{"compound": "LiAg3O2", "space_group": "Amm2, No. 38", "method": "r2SCAN", "mean interatomic distance between silver and its 3 nearest neighbouring atoms [Å]": 2.304}
{"compound": "Sr2AgAuPSb", "space_group": "Cm", "method": "r2SCAN", "mean interatomic distance between silver and its 3 nearest neighbouring atoms [Å]": 2.648, "mean interatomic distance between gold and its 3 nearest neighbouring atoms [Å]": 2.644}